Calculated properties

| compound | space group | system | functional | remark | result | lab value |
|---|---|---|---|---|---|---|
| SrNiGaGe2 | I4mm | - | MACE-MPA-0 (machine-learned potential) | - | cell volume per atom 20 Å^3/atom | - |
| NbHf₃CN₃ | Pm-3m | - | PBEsol | - | cell volume per atom 11 Å^3/atom | - |
| zinc-blende AlP | - | +1.2% uniaxial strain parallel to [111] | LC-ωPBE | - | computed minimum direct energy gap 8.920 eV | unstrained AlP (F-43m): smallest direct gap 3.56 eV (300 K) |
| ScPd2Sb | I4/mmm | - | PBEsol | - | c13 130.1 GPa; c33 156.3 GPa; c44 50.37 GPa; ωp ∥ c 1.780 eV; direction-averaged ρλ 64.26 10⁻¹⁶ Ω m²; in-plane ρλ product 59.74 10⁻¹⁶ Ω m² | - |
| rock-salt CdSe | - | - | HSEsol | - | maximum zone-centre phonon frequency ω_max of the modelled cell 161.2 1/cm | - |
| CaOBr | C2/m | - | HSE06+D3 | - | lowest Γ-point phonon frequency excluding acoustic modes (imaginary reported as negative) 62.53 1/cm | - |
| wolframite-type ScTaO4 | P2/c | - | HSE12s | without LO-TO splitting | ω_max(Γ) 859 1/cm | - |
| InAl3Sb4 | I-42m | -2% biaxial strain in the (100) plane | r2SCAN | - | unit cell dimension c 12.27 Å; crystal density 4.709 g/cm3; average nearest-neighbor distance 2.673 Å; shortest In–neighbor distance in the first coordination shell 2.803 Å; longest In–neighbour distance in the first coordination sphere 2.803 Å; relative change in the (100) interplanar spacing 1.909 % | - |
| tetragonal SrC2 | I4/mmm | +1% biaxial strain in the (100) plane, other dimensions held | PET-OMat-S (machine-learned potential) | - | energy difference ΔE with respect to the unstrained lattice 1.751 meV/atom; average in-plane stress (tensile positive) 1.393 GPa | - |
| Ta3In | P4/mmm | - | PBEsol | - | direction-averaged ρλ 16.83 10⁻¹⁶ Ω m²; in-plane ρλ product 14.60 10⁻¹⁶ Ω m²; bulk resistivity × MFP, c direction 24.21 10⁻¹⁶ Ω m²; isotropic Poisson ratio (VRH) 0.295; longitudinal wave velocity of the polycrystalline aggregate 4.311 km s⁻¹; transverse wave speed cT in a polycrystalline solid 2.322 km s⁻¹ | - |
| Si₆GeC₅ | P31m | strained +1.5% in shear between [1-100] and [0001] | HSE06 | - | computed minimum direct energy gap 2.238 eV; energy difference ΔE with respect to the unstrained lattice 1.045 meV/atom; stress in shear 1.908 GPa | - |
| Ti₂Sr₂Ba₂Te₇Se | P1 | - | HSE06 | doubtful: the cell and its end members may not have kept one structure | energy relative to the composition-weighted average of BaSrTiSe₄ and BaSrTiTe₄ in their P21/m forms -2.000 meV/atom | - |